Q: What does r2SCAN+rVV10+SOC give for a neutral vacancy on the palladium sublattice (VPd) (site 2 of 7) in PtPd14Bi [Amm2, #38] (simulation box of 32 atoms)?
A: The electronic density of states near the Fermi level (within about 0.4 eV) is 1.367 states/eV per atom.

Task: estimate the DFT (r2SCAN) result for the (010) surface of Mg2GeSiO6 [P21/c] (10.1 Å film).
Answer: E_vac − E_VBM 6.6 eV

Task: estimate the DFT (r2SCAN) result for a substitutional chromium impurity at the tungsten site (CrW) (site 1 of 2) in TiW4Si10 [I4/mmm, #139] (25% Cr-doped).
Answer: electronic density of states near the Fermi level (within about 0.4 eV) 0.190 states/eV per atom

Task: estimate the r2SCAN+rVV10 result for GaAl3N3Sb [P3m1, #156].
Answer: electronic density of states near the Fermi level (within about 0.2 eV) 0.130 states/eV per atom